Simulation summary

Q: What does PET-OMAD-S (machine-learned potential) give for a Ga₂Au(111) slab [#225] (10.5-Å-thick slab)?
A: The specific surface energy is 0.64 J/m2.

Q: What does PBEsol give for an In₃PAs₂(100) slab [#119] (8.5-Å-thick slab)?
A: The specific surface energy is 0.58 J/m2.

Task: estimate the PBEsol result for a rocksalt BiSc(001) slab [#225] (5.9-Å-thick slab).
Answer: specific surface energy 0.56 J/m2

Task: estimate the MACE-MPA-0 (machine-learned potential) result for the (100) surface of GaAl4As5 [Imm2] (8.0 Å film).
Answer: specific surface energy 0.63 J/m2

Task: estimate the PBEsol result for the (100) surface of TiNbO4 [I-4m2] (5.9 Å film).
Answer: specific surface energy 0.80 J/m2

Q: What does MS2 give for an ε-CoSi(001) slab (4.4-Å-thick slab) (remark: doubtful: it includes the strain energy of another functional's geometry)?
A: The specific surface energy is 2.14 J/m2.

Q: What does r2SCAN give for a rutile HfO₂(001) slab [#136] (4.8-Å-thick slab)?
A: The specific surface energy is 2.52 J/m2.

Q: What does PBEsol give for a θ-CuAl₂(101) slab [#140] (9.5-Å-thick slab) (remark: doubtful: it includes the strain energy of another functional's geometry)?
A: The specific surface energy is 1.34 J/m2.

Q: What does PBE give for an AlGaScN₃(112̄0) slab [#156] (4.8-Å-thick slab) (remark: doubtful: it includes the strain energy of another functional's geometry)?
A: The specific surface energy is 1.64 J/m2.

Q: What does PBE give for the (11-20) surface of Si3CGe2 [P3m1] (5.4 Å film)?
A: The specific surface energy is 0.69 J/m2.

Task: estimate the rSCAN result for a rocksalt SnTe(001) slab [#225] (15.7-Å-thick slab) (remark: doubtful: it includes the strain energy of another functional's geometry).
Answer: specific surface energy 0.20 J/m2

Q: What does MACE-MPA-0 (machine-learned potential) give for the (100) surface of WFeCo2P2 [Pmn21] (5.4 Å film)?
A: The specific surface energy is 2.10 J/m2.

Q: What does PBE give for the (001) surface of rutile VO2 [P42/mnm] (5.7 Å film)?
A: The specific surface energy is 0.99 J/m2.

Task: estimate the LDA result for an AlIn₂As₃(100) slab [#119] (4.2-Å-thick slab) (remark: doubtful: it includes the strain energy of another functional's geometry).
Answer: specific surface energy 0.61 J/m2

Task: estimate the PBE result for a ZrWSi₂(010) slab [#26] (5.0-Å-thick slab).
Answer: specific surface energy 1.86 J/m2

Task: estimate the PBE result for a SnPb₄S₂Se₃(112̄0) slab [#166] (6.5-Å-thick slab).
Answer: specific surface energy 0.46 J/m2

Task: estimate the PBEsol result for a NiCoFeMn(110) slab [#25] (4.0-Å-thick slab).
Answer: specific surface energy 2.61 J/m2

Task: estimate the PET-OMat-S (machine-learned potential) result for a MnP-type NiSi(001) slab (5.5-Å-thick slab).
Answer: specific surface energy 1.78 J/m2

Q: What does LDA (VWN) give for the (010) surface of VWSi4 [Cmmm] (7.8 Å film) (remark: doubtful: it includes the strain energy of another functional's geometry)?
A: The specific surface energy is 2.58 J/m2.

Task: estimate the PBE result for a matlockite-type BaFCl(100) slab (8.7-Å-thick slab) (remark: doubtful: it includes the strain energy of another functional's geometry).
Answer: specific surface energy 0.42 J/m2

Q: What does PET-MAD-S 1.6 (machine-learned potential) give for the (100) surface of SrZrO3 [Pnma] (11.6 Å film)?
A: The specific surface energy is 1.36 J/m2.

Q: What does r²SCAN+D3(BJ) give for an AuNa₂(101) slab [#140] (11.2-Å-thick slab) (remark: doubtful: it includes the strain energy of another functional's geometry)?
A: The specific surface energy is 0.52 J/m2.

Task: estimate the PBE result for a MoCaO₄(001) slab [#88] (11.1-Å-thick slab) (remark: doubtful: it includes the strain energy of another functional's geometry).
Answer: specific surface energy 0.38 J/m2

Q: What does r²SCAN+rVV10 give for a CuAl2-type Fe₂B(101) slab (6.4-Å-thick slab) (remark: doubtful: it includes the strain energy of another functional's geometry)?
A: The specific surface energy is 2.91 J/m2.

Q: What does PBE give for a marcasite FeTe₂(001) slab [#58] (9.7-Å-thick slab) (remark: doubtful)?
A: The specific surface energy is 0.96 J/m2.

Q: What does r2SCAN give for a MgO(110) slab [#225] (6.0-Å-thick slab) (remark: doubtful: it includes the strain energy of another functional's geometry)?
A: The specific surface energy is 2.45 J/m2.
In experiments on MgO (Fm-3m), the mean surface energy is 1 J/m² (298 K, in vacuum or inert gas).

Q: What does PBEsol give for a Ga₄InP₃As₂(010) slab [#8] (5.9-Å-thick slab)?
A: The specific surface energy is 0.78 J/m2.

Q: What does PBEsol give for an ordered Cs₀.₂₅K₀.₇₅(110) slab [#123] (11.3-Å-thick slab)?
A: The specific surface energy is 0.10 J/m2.

Q: What does PBEsol give for a Mo₃Nb₂(010) slab [#12] (13.5-Å-thick slab)?
A: The specific surface energy is 2.93 J/m2.

Q: What does LDA give for the (110) surface of Mo [Im-3m] (19.8 Å film)?
A: The specific surface energy is 3.36 J/m2.
In experiments on Mo (Im-3m), the mean surface energy is 2.6 J/m².

Task: estimate the PBE result for the (11-20) surface of ZrNbCN [R3m] (9.6 Å film) (remark: doubtful: it includes the strain energy of another functional's geometry).
Answer: specific surface energy 2.69 J/m2

Q: What does WC give for an AlScY₂O₆(112̄0) slab [#187] (3.5-Å-thick slab) (remark: doubtful: it includes the strain energy of another functional's geometry)?
A: The specific surface energy is 1.15 J/m2.